{"formula": "H/Ge(110)", "case": "neutral S atom on Ge's site, 1.36 nm² supercell", "xc": "rev-vdW-DF2//r2SCAN+rVV10", "remark": "r2SCAN+rVV10 missed its lab check", "energy change on moving the atom from the sixth to the fourth layer [eV]": 0.00, "surface segregation energy from the sixth layer, with the H at the top-layer site going to ½ H2 gas (negative if favored) [eV]": -1.00}